DFT results

According to PBE+D3(BJ), InB7N8 (space group Pmm2) has an electronic DOS in a window of about ±0.4 eV centered on the Fermi energy of 0.046 states/eV per atom.
At the revTPSS level, Ge3Si11 (space group R3m) (+1% uniaxial strain along [0001]) shows a strain energy of 1.068 meV atom⁻¹ and a uniaxial stress (tension positive) of 1.687 GPa.